the gas-phase dissociation TiCl2(NH2) → TiCl(NH2) + Cl / r²SCAN-D4//ωB97X-D3(BJ) (remark: not checked against measurements) / energy required to break the bond at T = 0 K 4.97 eV
ZrF(NH₂) → Zr(NH₂) + F (gas phase) / r²SCAN-D4//ωB97X-D3(BJ) (remark: not checked against measurements; a ground state's spin is unsure) / energy required to break the bond at T = 0 K 6.86 eV
C₂HF₅ → C₂F₅ + H (gas phase), parent molecule: pentafluoroethane / r²SCAN-D4//ωB97X-D3(BJ) (remark: not checked against measurements) / energy required to break the bond at T = 0 K 4.12 eV
the gas-phase dissociation CuMe2 → CuMe + CH3 / ωB97M-V//ωB97X-D3(BJ) (remark: not checked against measurements; the double hybrid and the other functionals disagree) / energy required to break the bond at T = 0 K 1.21 eV
the gas-phase dissociation AlCpH → AlH + Cp / ωB97M-V//ωB97X-D3(BJ) (remark: not checked against measurements) / energy required to break the bond at T = 0 K 2.02 eV
CoHF₂ → CoF₂ + H (gas phase) / ωB97M-V//ωB97X-D3(BJ) (remark: not checked against measurements) / energy required to break the bond at T = 0 K 1.19 eV
the gas-phase dissociation AlHBr → AlBr + H / CCSD(T)//ωB97X-D3(BJ) (remark: not checked against measurements) / energy required to break the bond at T = 0 K 1.50 eV
gas-phase dissociation SbCl2(OEt) → SbCl(OEt) + Cl / CCSD(T)//ωB97X-D3(BJ) (remark: not checked against measurements) / energy required to break the bond at T = 0 K 3.57 eV
ZnCl(O₂CH) → Zn(O₂CH) + Cl (gas phase) / r²SCAN-D4//ωB97X-D3(BJ) (remark: not checked against measurements) / energy required to break the bond at T = 0 K 4.35 eV
the gas-phase dissociation BCl2(PH3) → BCl2 + PH3 / r²SCAN-D4//ωB97X-D3(BJ) (remark: not checked against measurements) / energy required to break the bond at T = 0 K 0.93 eV
gas-phase dissociation SiH2(NHMe2) → SiH2 + HNMe2 / CCSD(T)//ωB97X-D3(BJ) (remark: not checked against measurements) / energy required to break the bond at T = 0 K 1.42 eV
gas-phase dissociation MoCpH(CO) → MoCpH + CO / ωB97M-V//ωB97X-D3(BJ) (remark: not checked against measurements; a ground state's spin is unsure) / energy required to break the bond at T = 0 K 1.68 eV